When half-Heusler PtScSb is calculated with r²SCAN, the formation enthalpy is -1.31 eV per atom. We ran GGA-PBEsol on CdHg2Sr (space group Fm-3m) and found that its formation enthalpy is -0.42 eV per atom. We ran r²SCAN on InMgLu (space group P-62m) and found that its formation enthalpy is -0.42 eV per atom. When K2RbBN2 (space group I4/mmm) is calculated with r²SCAN, the formation enthalpy is -0.53 eV per atom. We ran r²SCAN on K2ScReO6 (space group Fm-3m) and found that its formation enthalpy is -2.45 eV per atom. We ran HSE06+D3 on Hg2PbSeS2 (space group C2) and found that its formation enthalpy is -0.35 eV per atom. We ran r²SCAN on VTiYO6 (space group P2_1/c) and found that its formation enthalpy is -3.23 eV per atom. We ran r²SCAN on CuTeS (space group P213) and found that its formation enthalpy is -0.05 eV per atom.